Computed values

[r2SCAN] MgBe7S5Se3 (P3m1): formation enthalpy = -1.13 eV/atom
[PBEsol+DMFT] Mo2HfO (Cmmm): calculated bandgap energy = 0.00 eV
[rVV10] Ge2BiSbSe6 (R3): compression modulus = 31 GPa
[r2SCAN+rVV10] HgCd3S2Se2 (R3m): calculated lowest direct band-gap energy E_dir = 0.437 eV